Computed values

rev-vdW-DF2 gives the reaction Mo((CH3)3CNH)((CH3)3CN)(NH2)* → Mo((CH3)3CNH2)((CH3)3CN)(NH)* on Mo/N-terminated β-Mo2N(001) a length of the breaking N-H bond in the transition state of 1.28 Å, a N-H bond length in the transition state (forming bond) of 1.33 Å, an absolute value of the transition-state imaginary frequency, frozen slab of 1414 1/cm, a q_ads(TS), net Bader charge of -0.76 e and a zero-point energy correction to the forward activation energy of -0.18 eV. rev-vdW-DF2 predicts that the decomposition of chemisorbed or physisorbed Ti(NH2)I4 to surface-bound Ti(NH)I4 and H on N/Ti-terminated TiN(100) has a length of the breaking N-H bond in the transition state of 1.40 Å, an absolute value of the transition-state imaginary frequency, frozen slab of 1382 1/cm, a q_ads(TS), net Bader charge of -0.86 e and a zero-point energy correction to the forward activation energy of -0.15 eV. rev-vdW-DF2 gives the step in which adsorbed N2H4 and adsorbed F react to give adsorbed NH2NH and adsorbed HF on W(110) a length of the breaking N-H bond in the transition state of 1.92 Å, a H-F bond length in the transition state (forming bond) of 0.97 Å, an absolute value of the transition-state imaginary frequency, frozen slab of 194 1/cm, a q_ads(TS), net Bader charge of -0.55 e and a zero-point energy correction to the forward activation energy of -0.09 eV. rev-vdW-DF2 predicts that *NHNH → *NHN + *H over Ni(111) has a length of the breaking N-H bond in the transition state of 1.43 Å, an absolute value of the transition-state imaginary frequency, frozen slab of 1250 1/cm, a q_ads(TS), net Bader charge of -0.61 e and a zero-point energy correction to the forward activation energy of -0.21 eV.